First-principles data

[r2SCAN] monoclinic BeHg5Te6 [Cm]: shortest interatomic distance d_min = 2.490 angstrom
[r²SCAN+SOC] tetragonal ordered SrPd2P1.5Sb0.5 [P-4m2], point defect Va_Pd[0] (site 3 of 3), 30-atom supercell, referenced to the pure elements (remark: doubtful: it includes the strain energy of another functional's geometry): defect formation energy = 0.77 eV